First-principles data

EtOH adsorbed on diamond(100)-(2×1), with one H on each dimer atom (adsorbed without dissociation, 0.99/nm²) was studied in rev-vdW-DF2//r2SCAN+rVV10 (remark: not checked against measurements), where its electronic adsorption energy ΔE_ads, exothermic negative equals -0.24 eV.
the reaction BHCl2* → BCl2* + H* on Ir(111) was studied in harmonic transition-state theory on RPBE//rev-vdW-DF2 (remark: the saddle is mainly another motion than the bond's breaking), where its log₁₀ of the forward rate constant kf (s⁻¹) at 200 °C equals 11.4, its log₁₀ of the forward rate constant kf (s⁻¹) at 300 °C equals 11.7, its log₁₀ of the forward rate constant kf (s⁻¹) at 400 °C equals 12.0, its base-10 logarithm of the per-site reverse rate constant in s⁻¹ at 300 °C and unit coverages equals 3.7 and its log₁₀ of the surface reaction probability per collision from the gas phase at 300 °C equals -4.5.
A N dopant on an O site paired with interstitial Zn in ZnO (charge +2, spin 1/2, about C1 symmetry, nucleus: Zn with 3 O at 1.95 to 1.97 Å and 1 N at 2.09 Å, 2.09 Å from the atom with the most spin) was studied in HSE06 hybrid DFT, where its ⁶⁷Zn electric quadrupole coupling e²qQ/h equals 17.1 MHz, its nuclear quadrupole coupling asymmetry η equals 0.59, its Voronoi atomic spin population ρ equals 0.039 electrons, its PAW-sphere s spin population of the atom equals -0.002 electrons, its p-orbital spin population in the atom's PAW sphere equals 0.014 electrons and its atomic d spin population ρd (PAW sphere) equals 0.027 electrons.
Within ωB97M-V/SMD//B3LYP-D4, the first transition state in the aqueous cleavage of the Si-Ge bond of Si(GeH3)(OH)2-GeH3 (a cluster model of SiGe) by HF2⁻ with NH4⁺ (3 further explicit waters, etchant at 1 mol/L, its parts already together, associative path; at this point: Si-F forms) is found to have a WBI of the Si–Ge bond to the leaving group of 0.92, a net atomic charge of the silicon centre from intrinsic atomic orbitals of 1.14 e, an IAO atomic charge on the departing Ge atom of 0.17 e and a WBI of the forming Si–F bond of 0.19.
Within B2GP-PLYP-D3(BJ)//ωB97X-D3(BJ), the gas-phase dissociative ionization e⁻ + MoCp(allyl)(CO)2 → MoCp(allyl)(CO)⁺ + CO + 2 e⁻ (remark: not checked against measurements) is found to have a thermochemical reaction threshold ΔE(0 K) of 8.64 eV.
The reaction SiHCl3(g) → SiHCl2* + Cl* (dissociative adsorption; the two halves go to the two atoms of one dimer) at whichever two nearby dimer atoms give the lowest path (bare Ge and bare Ge) on bare (2×1) surface of three epitaxial Ge layers on Si(001) (2.36 nm² surface cell) was studied in rev-vdW-DF2//r2SCAN+rVV10 (remark: not checked against measurements), where its E_ads of the unreacted molecule (negative = bound) equals -0.36 eV and its energy of reaction, from isolated reactants to product equals -1.35 eV.
Within transition-state theory with Eckart tunneling on ωB97M-V//ωB97X-D3(BJ), the gas-phase oxidative-addition pathway from CuCl + H2O to CuH(OH)Cl (remark: this method missed its lab check on rates; needs a change of spin, so may be far slower; may be far slower at low pressure; a path in another spin may be far faster) is found to have a log10 k (k in cm³ molecule⁻¹ s⁻¹, 100 °C, triplet path, high-pressure limit) of -52.7, a log10 k (k in cm³ molecule⁻¹ s⁻¹, 200 °C, triplet path, high-pressure limit) of -44.1, a log10 k (k in cm³ molecule⁻¹ s⁻¹, 300 °C, triplet path, high-pressure limit) of -38.3 and a log10 k (k in cm³ molecule⁻¹ s⁻¹, 400 °C, triplet path, high-pressure limit) of -34.3.
Within r2SCAN meta-GGA, amorphous Ta2O5 with one added K atom (charge state q = +1, lowest-energy site per supercell, averaged over supercells) (remark: this method missed its lab check; a learned potential made the glass) is found to have a NN distance around K of 2.54 Å.
the gas-phase DEA channel Ga(CF3)2 + e⁻ → Ga(CF3)⁻ + CF3 was studied in r2SCAN-D4//ωB97X-D3(BJ) (remark: not checked against measurements), where its thermochemical reaction threshold ΔE(0 K) equals 0.43 eV.
Within RPBE on r2SCAN+rVV10 geometries, single Ni atom on suspended pristine single-layer 1H-MoS2, 6% biaxial tension applied (remark: not checked against measurements) is found to have a trans-sheet penetration energy barrier measured from the as-landed position of 1.65 eV.
Within HSE06 on r2SCAN geometries, an H atom (of a hydroxyl; nearest O at 1.004 and 1.68 Å; its O has Zn at 2.01 Å (which has 4 O), Zn at 2.03 Å (4 O), In at 2.19 Å (6 O)) at interstitial H (charge +1; as a hydroxyl; nearest metals Zn at 2.4 Å, Zn at 2.4 Å, In at 2.6 Å, Zn at 2.7 Å and In at 2.9 Å) in a-InGaZnO4 obtained at a quenching rate of 3 K ps⁻¹ (remark: such values missed their lab check, which had only other elements; a learned potential made the glass) is found to have a ²H NMR quadrupolar coupling parameter C_Q of 0.184 MHz and an asymmetry parameter of the nuclear quadrupole interaction of 0.02.
Within r2SCAN+rVV10, SiMe3(OMe) adsorbed on bare θ-TaN(0001), ending in Ta (coverage 1.12 per nm², reacted: split into SiC3H9O (on Ta), CH2 (on Ta) and H (on Ta), 1 Si-C and 1 C-H bonds opened) (remark: this method missed its lab check; the surface is metastable, as it has a lower form; other products may be lower) is found to have a reactive adsorption energy E_ads vs. gas-phase adsorbate (more negative = stronger binding) of -4.95 eV.